{"compound": "NaLaCoWO6", "space_group": "P21", "method": "r2SCAN+U shifted to the HSE06 gap", "E_onset (direct absorption, α = 1/μm) [eV]": 3.82, "calculated optical absorption onset relative to E_g [eV]": 0.21, "E_onset (direct absorption, α = 10/μm) [eV]": 4.25, "direct absorption coefficient at 589 nm [per μm]": 0.00, "ideal solar cell efficiency η (thickness L = 0.5 μm, direct absorption) [%]": 0.4}
{"compound": "monoclinic manganese iridium telluride (MnIr2Te6)", "space_group": "C2/m", "method": "r²SCAN", "⟨V_Bader⟩(Mn) [Å^3]": 12.8, "⟨V_Bader⟩(Ir) [Å^3]": 20.6, "⟨V_Bader⟩(Te) [Å^3]": 28.8}
{"compound": "Y3Pd4Sn4", "space_group": "Immm", "method": "r²SCAN", "Re(ε) at 633 nm": 4.7, "imaginary part of the dielectric function at 633 nm": 17}
{"compound": "Ca2Au3Ga", "space_group": "Pmm2", "method": "r²SCAN", "Re(ε) at 633 nm": -6.7, "imaginary part of the dielectric function at 633 nm": 8.2}